DFT results

When the reaction SnCl3* → SnCl2* + Cl* (decomposition of an adsorbed fragment; the group's Cl moves to a surface Si atom that is three or more bonds from its site, and its Sn atom bonds to a surface Si atom that is three or more bonds from its site) at the two atoms of one dimer (Si-SnCl3 and Si-Cl) on otherwise adsorbate-free Si(001)-(2×1) (lateral cell area of 2.36 nm²) is calculated with r2SCAN+rVV10 (remark: the saddle covers only a later part of the step; the surface rearranged as it relaxed), the zero-point correction to the activation barrier (from the start of the path) is 0.00 eV.

When the reaction SnH4(g) → SnH3* + H* (dissociative adsorption) at neighbouring atoms of two dimers in one row (bare Ge and bare Ge) on bare Si(001)-2×1 surface (lateral cell area of 2.36 nm²) is calculated with r2SCAN+rVV10, the zero-point correction to the activation barrier (from the adsorbed state) is -0.02 eV, the zero-point correction to the transition-state energy (relative to the separated reactants) is 0.01 eV and the zero-point correction to the adsorption energy before reaction is 0.03 eV.

We ran r2SCAN+rVV10 on the etch step (*O)2SiF(OH) + HF(g) + HF(g) → (*O)SiF2(OH) + *OH + HF(g) (HF breaking the Si-O back bond, with a second HF as the proton's relay) on amorphous SiO₂ surface bearing 4.1 OH per square nanometre (bonded neighbors of one Si in the initial state: F (1.59 Å), O (1.59 Å), O (1.61 Å), O (1.63 Å), lateral cell area 1.45 nm²) (remark: one patch of a glass that a learned potential made; one site of one small amorphous model; the reference surface relaxed to a lower form; the surface is metastable, as it has a lower form) and found that its zero-point correction to the activation barrier (from the adsorbed state) is -0.08 eV, its zero-point correction to the transition-state energy (relative to the separated reactants) is 0.08 eV, its zero-point correction to the co-adsorption energy of both molecules before reaction is 0.15 eV and its zero-point correction to the reaction energy (from the separated reactants to the separated products) is 0.08 eV.

When the reaction SiH4(g) → SiH3* + H* (dissociative adsorption; SiH3 goes to the C atom and H to the Si atom) at the two atoms of one dimer (bare Si and bare C) on bare Si(001)-2×1 surface (lateral cell area of 2.36 nm²) is calculated with r2SCAN+rVV10, the zero-point correction to the activation barrier (from the adsorbed state) is 0.01 eV, the zero-point correction to the transition-state energy (relative to the separated reactants) is 0.04 eV, the zero-point correction to the adsorption energy before reaction is 0.04 eV and the zero-point correction to the reaction energy (from the separated reactants to the product) is 0.07 eV.